Calculated properties

Carbon hopping between interstitial positions in Ni2Si (dinickel silicide) [Pnma] was studied in PBEsol on rescaled r2SCAN geometries (remark: not checked against measurements), where its diffusion barrier along [010] without ZPE correction equals 0.85 eV and its diffusion barrier along [010] with r2SCAN zero-point correction equals 0.81 eV.

H migration by the interstitial mechanism in TiSi [Pnma] was studied in PBEsol on rescaled r2SCAN geometries (remark: not checked against measurements), where its diffusion barrier along [010] without ZPE correction equals 0.68 eV and its diffusion barrier along [010] with r2SCAN zero-point correction equals 0.70 eV.

Hydrogen hopping between interstitial positions in MoN (molybdenum mononitride) [Pnma] was studied in r2SCAN+rVV10 on rescaled r2SCAN geometries (remark: not checked against measurements), where its diffusion barrier along [010] without ZPE correction equals 0.60 eV and its diffusion barrier along [010] with r2SCAN zero-point correction equals 0.61 eV.